r²SCAN predicts that AlFe2Ge (space group No. 123) has a permittivity at 633 nm (ε1) of 2.3 and a permittivity at 633 nm (ε2) of 17.